Calculated properties

- AlN (aluminium nitride), complex formed by a Ti atom occupying an Al lattice site and an O atom occupying a N lattice site, defect charge -1, electron spin 3/2, point symmetry ~C1: DD-PBE0 on HSE06 geometries integrated spin density summed over all Al sites 0.56 electrons, integrated spin density summed over all N sites 0.41 electrons, integrated spin density summed over all O sites 0.13 electrons, integrated spin density summed over all Ti sites 1.90 electrons
- alpha-Al2O3 (R-3c), N on O's site next to Si on Al's site, charge -1, spin 1/2, about C1 symmetry: DD-PBE0 on HSE06 geometries (remark: this charge is never the stable one) integrated spin density summed over all Al sites 0.03 electrons, integrated spin density summed over all N sites 0.04 electrons, integrated spin density summed over all O sites 0.39 electrons, integrated spin density summed over all Si sites 0.54 electrons